Calculated properties

1. scission of chemisorbed SiO into O and Si adatoms on Si-terminated Mo₃Si(110): RPBE//rev-vdW-DF2 forward activation barrier from the adsorbed reactant 0.93 eV, transition-state energy referenced to the vapour-phase reactant -1.23 eV
2. Si(001)-(2×1)-H surface with the in-plane lattice strained +1.5% from its unstrained value, reaction H* + H* → H2(g) (recombinative desorption) at neighbouring atoms of two dimers in one row (Si-H and Si-H), 2.44 nm² surface cell: r²SCAN+rVV10 TS distance between the two H atoms that become bonded 0.81 angstrom, TS bond length of the shorter of the two Si–H bonds that are cleaved 2.22 angstrom, R(Si-H) in the transition-state geometry, longer of the two bonds broken 2.24 angstrom, minimum possible magnitude of the imaginary frequency at the saddle point 397 cm-1
3. amorphous multicomponent oxide with In, Ga and Zn cations in a mole ratio of 1:1:2, O atom (neighbours Zn at 1.94 Å (which has 4 O), Zn at 1.95 Å (4 O), In at 2.19 Å (6 O), In at 2.23 Å (6 O); 4.45 Å from the defect) at interstitial H (charge 0; as H on metal; nearest metals Zn at 1.7 Å, In at 1.8 Å, Zn at 2.7 Å, Ga at 3.3 Å and In at 3.4 Å): HSE06 on r²SCAN geometries (remark: a learned potential made the glass; the structure isn't a minimum in HSE06; this form is never the stable one in HSE06) ¹⁷O Fermi contact term -4.0 MHz, principal value of A(¹⁷O) with the smallest magnitude 14.7 MHz, intermediate-magnitude principal value of the ¹⁷O hyperfine tensor 14.9 MHz, principal value of A(¹⁷O) with the largest magnitude -41.6 MHz
4. gas-phase dissociation Mn(MeCp)(CO)2⁺ → Mn(CO)2⁺ + MeCp: ωB97M-V//ωB97X-D3(BJ) (remark: not checked against measurements) dissociation energy D_0 3.41 eV
5. gas-phase reaction GaEt3(AsH3) → GaEt3 + AsH3: ωB97M(2)//PBE0-D3(BJ) (remark: this method missed its lab check) bond dissociation enthalpy, ΔH_298 28.1 kJ mol⁻¹
6. AlIr (Pm3̄m, cubic), randomly placed Ir atoms on Al sites, 12% of Al sites, equivalent to 6.1 per 100 total lattice sites: r²SCAN on PBEsol geometries (remark: a cell changed shape, which a film might not allow) rough proportion of the projected density of states (PDOS) at the Fermi energy due to iridium 99 %, rough proportion of the projected density of states (PDOS) at the Fermi energy due to aluminum 1 %
7. a-C:H with 36 at.% H (modeled as C₉₆H₅₄), one CO molecule, diffusion bottleneck in a single cell, its center 1.78 Å from the closest atom of the guest-free glass, closest contact d(C–H) = 1.85 Å: r²SCAN+rVV10 (remark: the glass is a bond-switching model; for the intact gas, which may also react with the glass; a lower path may be missing) jump length across the barrier 4.8 angstrom, largest net host-atom displacement for the hop across the barrier 0.7 angstrom, ΔE‡ for that one hop from the shallower to the deeper site (coarser settings) 0.70 eV, single-hop migration barrier from the deeper site (coarser settings) 0.72 eV
8. the gas-phase dissociative ionization e⁻ + MoF4 → MoF3⁺ + F + 2 e⁻: B2GP-PLYP-D3(BJ)//ωB97X-D3(BJ) (remark: not checked against measurements) thermochemical onset at 0 K 14.01 eV
9. cluster of 6 Nb atoms on the bare TiN(100) surface, lowest-energy flat-lying configuration: r²SCAN+rVV10 d_min(Nb-Nb) in the cluster 2.43 angstrom, minimum distance to surface N atoms 2.04 angstrom, cluster net charge from Bader analysis 0.95 e, Hirshfeld-partitioned net spin moment on the supported cluster 3.0 μB, cluster adhesion energy referenced to the unrelaxed gas-phase cluster in its supported shape (positive means bound) 16.46 eV
10. Mo5Si3 (I4/mcm), Mo vacancy, the 4b Mo site: PBEsol + defect scattering theory (remark: not checked against measurements) direction-averaged residual resistivity per atomic percent in the dilute limit 39.7 μΩ cm per at.%
11. gaseous BF3(OH2), name: aquatrifluoroboron: ωB97M-V//ωB97X-D3(BJ) H 1s contribution to the orbital occupied by the extra electron in the fragmented anion 98 %, RMS radius of the excess-electron orbital in the fragmented anion 1.0 angstrom
12. amorphous HfO2 with 6.7 OH per nm², reaction RuCp2 → Ru(C5H5)* + C5H5* (RuCp2 = bis(cyclopentadienyl)ruthenium), 1.19 nm² cell: HSE06-D3(BJ)//r²SCAN+rVV10 (remark: r2SCAN+rVV10 missed its lab check on barriers; a higher saddle may lie on the way; a lower path may exist; crowded by its periodic images; one patch of a glass that a learned potential made; the saddle covers only part of the step; the saddle may be that of another motion) transition-state energy relative to the adsorbed state 2.80 eV, ΔE‡ relative to the separated reactants 1.55 eV
13. freestanding ZrO₂ membrane with (1̄01) faces and 8 cation layers, derived from the monoclinic P21/c polymorph, with 4 adsorbed H₂O per face in a 35 Å² surface unit cell: r²SCAN on r²SCAN+rVV10 geometries (remark: not checked against measurements) E_form from bulk monoclinic P21/c and free molecular H₂O at 0 K -158.2 meV per cation
14. P6_3mc ZnO with a substitutional Se_O concentration of 5.9×10²⁰ cm⁻³ (1.39% of O sites), periodic charge-neutral doping, pristine r2SCAN lattice constants, SOC not included: TASK on r²SCAN geometries (remark: the same calculation in HSE06 missed its lab check) computed bandgap shift upon doping, measured between the host-like band edges 0.006 eV
15. aqueous cleavage of the Al-O bond of [Al(OH)3-OSi(OH)3]⁻ (a cluster model of a silicate of Al) by H2O2 (keeping its O-O bond), 3 additional explicit waters, etchant concentration 1 mol/L, via initial coordination of the entering group to the metal: r²SCAN-D4/SMD//B3LYP-D4 (remark: this method missed its lab check; the change with temperature is unreliable; the metal has fewer neighbors than in many solids, so may react far more easily than its film; the metal may hold too few waters; ωB97M-V's barriers on metals are below measured ones; forms with a further bridge, which can be much lower, were left out) log10 of the Eyring rate constant per bond (s⁻¹) at 80 °C and 1 M etchant 4.0
16. Ga + Os system (two neutral atoms in free space), most stable electronic state found, E = 0 for the dissociated atoms: scalar-relativistic CCSD(T) (remark: not checked against measurements; lacks spin-orbit coupling, which matters here; less sure, as one determinant describes the pair poorly) energy relative to the separated atoms at R = 1.3 Å 44.43 eV, energy relative to the separated atoms at R = 1.4 Å 28.29 eV, energy relative to the separated atoms at R = 2 Å -0.751 eV